Calculated properties

## Pd2Al3 in P-3m1, D513 structure, in shear on (10-11) along [-12-10], other stresses relaxed
r²SCAN results
remark: the indices depend on the axes' setting, which may be turned 180° about c from the usual one
ΔV/V0 at shear strain γ = 1.4%: 0.0 %
ΔV/V0 at shear strain γ = 3.5%: 0.1 %
ΔV/V0 at shear strain γ = 7%: 0.2 %
ΔV/V0 at shear strain γ = 10.5%: 0.5 %
ΔV/V0 at shear strain γ = 14%: 0.8 %
ΔV/V0 at shear strain γ = 17.5%: 1.3 %

## carborundum in F-43m, in biaxial tension in (110), equal strains in the plane, free along its normal
r²SCAN results
volume strain εV at 0.8% in-plane biaxial strain: 1.4 %
volume strain εV at 2% in-plane biaxial strain: 3.5 %
volume strain εV at 4% in-plane biaxial strain: 7.3 %
volume strain εV at 6% in-plane biaxial strain: 11.1 %
volume strain εV at 8% in-plane biaxial strain: 15.1 %
volume strain εV at 10% in-plane biaxial strain: 19.3 %

## ZrO2 in Pca21, polar orthorhombic structure, axes b < c < a, in shear on (001) along [100], other stresses relaxed
r²SCAN results
ΔV/V0 at shear strain γ = 1.4%: 0.0 %
ΔV/V0 at shear strain γ = 3.5%: 0.2 %
ΔV/V0 at shear strain γ = 5.2%: 0.4 %
ΔV/V0 at shear strain γ = 6.1%: 0.6 %
ΔV/V0 at shear strain γ = 6.5%: 0.8 %
ΔV/V0 at shear strain γ = 7%: 1.0 %

## molybdenum in Im-3m, ordered alloy with Ru substituting for 1 of 16 Mo atoms, neutral Mo15Ru cell of symmetry Pm-3m, in tension along [100], other stresses relaxed
r²SCAN results
relative change in volume ΔV/V0 under 1% tensile strain: 0.5 %
relative change in volume ΔV/V0 under 2.5% tensile strain: 1.2 %
relative change in volume ΔV/V0 under 5% tensile strain: 2.4 %
relative change in volume ΔV/V0 under 7.5% tensile strain: 3.4 %
relative change in volume ΔV/V0 under 10% tensile strain: 4.3 %
relative change in volume ΔV/V0 under 11.2% tensile strain: 4.6 %

## SrF2 in Fm-3m, fluorite-type structure, in shear on (001) along [100], other stresses relaxed
r²SCAN results
ΔV/V0 at shear strain γ = 21%: 1.2 %
ΔV/V0 at shear strain γ = 24.5%: 1.6 %

## wolfram in Im-3m, ordered alloy with Mg substituting for 1 of 16 W atoms, neutral W15Mg cell of symmetry Pm-3m, in tension along [100], other stresses relaxed
r²SCAN results
relative change in volume ΔV/V0 under 15% tensile strain: 4.9 %
relative change in volume ΔV/V0 under 17.5% tensile strain: 5.2 %
relative change in volume ΔV/V0 under 20% tensile strain: 5.2 %

## AuSn in P6_3/mmc, NiAs-type structure, in tension along [0001], other stresses relaxed
r²SCAN results
relative change in volume ΔV/V0 under 1% tensile strain: 0.4 %
relative change in volume ΔV/V0 under 2.5% tensile strain: 0.9 %
relative change in volume ΔV/V0 under 5% tensile strain: 1.5 %
relative change in volume ΔV/V0 under 6.2% tensile strain: 1.7 %
relative change in volume ΔV/V0 under 6.6% tensile strain: 1.8 %
relative change in volume ΔV/V0 under 7.5% tensile strain: 1.8 %

## platinum dialuminide in Fm-3m, fluorite-type structure, under a constant hydrostatic pressure of 8 GPa, in tension along [100], other stresses relaxed, stress and strain counted from the hydrostatic state
r²SCAN results
remark: past the first instability in r2SCAN
relative change in volume ΔV/V0 under 10% tensile strain: 1.6 %
relative change in volume ΔV/V0 under 12.5% tensile strain: 1.8 %
relative change in volume ΔV/V0 under 15% tensile strain: 2.1 %
relative change in volume ΔV/V0 under 17.5% tensile strain: 2.5 %
relative change in volume ΔV/V0 under 20% tensile strain: 2.8 %
relative change in volume ΔV/V0 under 22.5% tensile strain: 3.3 %

## indium monoarsenide in F-43m, in shear on (111) along [11-2], other stresses relaxed
r²SCAN results
ΔV/V0 at shear strain γ = 21%: -1.4 %
ΔV/V0 at shear strain γ = 24.5%: -1.9 %
ΔV/V0 at shear strain γ = 28%: -2.5 %
ΔV/V0 at shear strain γ = 31.5%: -3.2 %
ΔV/V0 at shear strain γ = 35%: -4.0 %
ΔV/V0 at shear strain γ = 38.5%: -5.0 %

## copper dialuminide in I4/mcm, C16 structure, in shear on (110) along [1-11], other stresses relaxed
r²SCAN results
ΔV/V0 at shear strain γ = 1.4%: 0.0 %
ΔV/V0 at shear strain γ = 3.5%: 0.1 %
ΔV/V0 at shear strain γ = 7%: 0.1 %
ΔV/V0 at shear strain γ = 10.5%: 0.3 %
ΔV/V0 at shear strain γ = 14%: 0.5 %
ΔV/V0 at shear strain γ = 17.5%: 0.6 %

## titanium(III) nitride in Fm-3m, ordered alloy with Ta substituting for 1 of 8 Ti atoms, neutral Ti7TaN8 cell of symmetry Fm-3m, in tension along [100], other stresses relaxed
r²SCAN results
relative change in volume ΔV/V0 under 1% tensile strain: 0.6 %
relative change in volume ΔV/V0 under 2.5% tensile strain: 1.6 %
relative change in volume ΔV/V0 under 5% tensile strain: 3.3 %
relative change in volume ΔV/V0 under 7.5% tensile strain: 5.1 %
relative change in volume ΔV/V0 under 10% tensile strain: 6.8 %
relative change in volume ΔV/V0 under 12.5% tensile strain: 8.5 %